Compound & Symmetry & Method & Result & measured \\
\hline
VBaO$_{3}$ & No. 36 & r2SCAN+U+rVV10 & E$_{f}$ -2.87 eV atom⁻¹ & - \\
Pt$_{3}$Ir$_{2}$Gd & No. 191 & DFT-r2SCAN & volume per atom 17.8 A^3/atom & - \\
In$_{2}$Zn$_{3}$S$_{6}$ & No. 156 & DFT-PBE & density 4.19 g/cm^3; energy above the convex hull of competing phases 68 meV/atom; cohesive energy 3.03 eV atom⁻¹; density of states at the Fermi energy 0.01 per eV per atom & In2Zn3S6 (hexagonal): density = 4.23 g/cm³ \\
Mg$_{10}$O$_{10}$S & No. 3 & r2SCAN+rVV10 & volume per atom 10.1 A^3/atom & - \\
Zr$_{8}$O$_{3}$ & No. 139 & DFT-r2SCAN & bulk elastic modulus 145 GPa & - \\
TiRb$_{2}$F$_{6}$ & No. 225 & DFT-HSE06 & volume per atom 18.7 A^3/atom & - \\
BiGdLi & No. 62 & r2SCAN+rVV10 & maximum on-site magnetic moment 7.48 μB; μ_0M_s 1.26 T; spin polarization ratio at the Fermi energy (absolute value) 93 %; energy change from FM to the most stable non-FM ordering 52 meV per magnetic atom & - \\
TaCsB$_{2}$O$_{6}$ & No. 31 & DFT-r2SCAN & density 4.90 g/cm^3; energy above the convex hull of competing phases -19 meV/atom; cohesive energy 6.60 eV atom⁻¹ & - \\
BaCs$_{2}$Ge$_{4}$ & No. 156 & DFT-r2SCAN & density 3.24 g/cm^3; energy above the convex hull of competing phases 185 meV/atom; cohesive energy 2.97 eV atom⁻¹ & - \\
Al$_{2}$Fe$_{9}$V$_{3}$Si$_{2}$ & No. 99 & DFT-PBE & net magnetic moment μ 0.30 μ_B/atom & - \\
SbAsF$_{6}$ & No. 160 & r2SCAN+D4 & E$_{f}$ -2.37 eV atom⁻¹ & - \\
MnO$_{4}$H$_{4}$ & No. 7 & r2SCAN+rVV10 & volume per atom 7.0 A^3/atom & - \\